rev-vdW-DF2 gives Ta in place of one Cu atom 3.7 Å below the Cu(110) surface (remark: this method missed its lab check on pure metals) a substitution energy (Ta taken from solid Ta, Cu returned to solid Cu) of 1.19 eV.
rev-vdW-DF2 gives Mo_Al in the topmost plane of θ-CuAl2(001) (Al termination) (Mo relaxes off the site) (remark: this method missed its lab check on pure metals; run without spin, though it may be magnetic) a substitution energy (Mo taken from solid Mo, Al returned to solid Al) of 1.30 eV and a segregation energy (from the like site 4.7 Å deep, negative if this site is favored) of 0.57 eV.
rev-vdW-DF2 predicts that Ru in place of one Nb atom in the top plane of the Nb(110) surface (remark: this method missed its lab check on pure metals) has a substitution energy (Ru taken from solid Ru, Nb returned to solid Nb) of -0.65 eV and a segregation energy (from the like site 4.6 Å deep, negative if this site is favored) of 0.41 eV.
rev-vdW-DF2 gives Zn in place of one Pd atom 4.5 Å below the Pd(111) surface (remark: this method missed its lab check on pure metals) a substitution energy (Zn taken from solid Zn, Pd returned to solid Pd) of -1.47 eV.
r2SCAN+rVV10 on rescaled rev-vdW-DF2 geometries gives B substituting for one Si atom at a depth of 4.4 Å in Si-terminated tetragonal WSi2(112) (remark: the same calculation in rev-vdW-DF2 missed its lab check on pure metals) a substitution energy (B taken from gaseous BH3 minus 3/2 H2, Si returned to solid Si) of 0.73 eV.
RPBE on rescaled rev-vdW-DF2 geometries predicts that hydrogen incorporated at one Al lattice site 4.0 Å beneath the Al3Ta(110) surface (Al-terminated) (H sits at the side of the vacancy, whose formation is included) (remark: the same calculation in rev-vdW-DF2 missed its lab check on pure metals) has a substitution energy (H taken from gaseous ½ H2, Al returned to solid Al) of 1.85 eV.
r2SCAN+rVV10 on rescaled rev-vdW-DF2 geometries gives the Rh(100) slab with a single In-for-Rh substitution at 3.7 Å depth (remark: the same calculation in rev-vdW-DF2 missed its lab check on pure metals) a substitution energy (In taken from gaseous InH3 minus 3/2 H2, Rh returned to solid Rh) of -2.39 eV.
rev-vdW-DF2 predicts that Ru in place of one Mo atom in the top plane of the stepped Mo(321) surface (remark: this method missed its lab check on pure metals) has a substitution energy (Ru taken from solid Ru, Mo returned to solid Mo) of -0.21 eV and a segregation energy (from the like site 4.0 Å deep, negative if this site is favored) of -0.73 eV.
rev-vdW-DF2 gives C in place of one Ru atom in the top plane of the stepped Ru(10-15) surface (C relaxes off the site) (remark: this method missed its lab check on pure metals) a substitution energy (C taken from gaseous CH4 minus 2 H2, Ru returned to solid Ru) of 1.98 eV and a segregation energy (from the like site 3.9 Å deep, negative if this site is favored) of -2.30 eV.
rev-vdW-DF2 predicts that Mo_Sc in Al3Sc(111) (Al/Sc-terminated, site depth 0.2 Å) (remark: this method missed its lab check on pure metals) has a substitution energy (Mo taken from solid Mo, Sc returned to solid Sc) of 0.71 eV and a segregation energy (from the like site 4.9 Å deep, negative if this site is favored) of -0.76 eV.
rev-vdW-DF2 predicts that a substitutional Ga atom in the top layer of Pt(111) (remark: this method missed its lab check on pure metals) has a substitution energy (Ga taken from gaseous GaH3 minus 3/2 H2, Pt returned to solid Pt) of -3.31 eV and a segregation energy (from the like site 4.6 Å deep, negative if this site is favored) of -0.15 eV.
RPBE on rescaled rev-vdW-DF2 geometries gives As in place of one Al atom in the top plane of the Al/Ni-terminated NiAl(110) surface (remark: the same calculation in rev-vdW-DF2 missed its lab check on pure metals) a substitution energy (As taken from gaseous AsH3 minus 3/2 H2, Al returned to solid Al) of -0.16 eV and a segregation energy (from the like site 4.2 Å deep, negative if this site is favored) of -1.50 eV.